First-principles data

In experiments on SiC (phase not stated), the hole mass is 1 m_e.
Task: estimate the a calculation of effective masses (r2SCAN on HSE06's structure, without spin-orbit coupling) result for 9R-silicon carbide in No. 160.
Answer: energy of the lowest opposite-spin conduction state above the conduction band minimum 0.00 eV, CB to CB+1 separation ΔE at the CBM k-point 1.21 eV, smallest energy separation to the next band among states near the valence band maximum 0.00 eV, m_h* along the lightest direction 0.97 m_e, effective hole mass m_h* along the direction of largest mass 1.44 m_e and energy separation between the VBM and the opposite-spin valence band edge 0.00 eV

Task: estimate the a calculation of effective masses (r2SCAN on HSE06's structure, without spin-orbit coupling) result for MgBe3S4 in Pmn21.
Answer: energy of the lowest opposite-spin conduction state above the conduction band minimum 0.00 eV, CB to CB+1 separation ΔE at the CBM k-point 0.60 eV, smallest energy separation to the next band among states near the valence band maximum 0.00 eV, m_h* along the lightest direction 0.71 m_e, effective hole mass m_h* along the direction of largest mass 1.79 m_e and energy separation between the VBM and the opposite-spin valence band edge 0.00 eV

Q: What does a calculation of effective masses (r2SCAN on HSE06's structure, without spin-orbit coupling) give for zinc cyanamide (ZnCN2) in No. 119?
A: The energy of the lowest opposite-spin conduction state above the conduction band minimum is 0.00 eV, the CB to CB+1 separation ΔE at the CBM k-point is 3.48 eV, the smallest energy separation to the next band among states near the valence band maximum is 0.00 eV, the m_h* along the lightest direction is 0.53 m_e, the effective hole mass m_h* along the direction of largest mass is 1.43 m_e and the energy separation between the VBM and the opposite-spin valence band edge is 0.00 eV.

Task: estimate the a calculation of effective masses (r2SCAN on HSE06's structure, without spin-orbit coupling) result for CdSb2O4 in No. 135.
Answer: energy of the lowest opposite-spin conduction state above the conduction band minimum 0.00 eV, CB to CB+1 separation ΔE at the CBM k-point 0.25 eV, smallest energy separation to the next band among states near the valence band maximum 0.00 eV, m_h* along the lightest direction 1.48 m_e, effective hole mass m_h* along the direction of largest mass 2.05 m_e and energy separation between the VBM and the opposite-spin valence band edge 0.00 eV